* MgZnIn [P-6m2]: PET-OMat-S (machine-learned potential) formation energy -0.03 eV/atom